DFT results

At the r²SCAN level, Ce3LaB24 (P4/mmm) shows a Ce 4f electron count per atom (filled states) of 1.3, an occupied Ce 4f band centre relative to EF of -0.44 eV, a B 2p electron count per atom (filled states) of 2.4 and an occupied B 2p band centre relative to EF of -5.75 eV.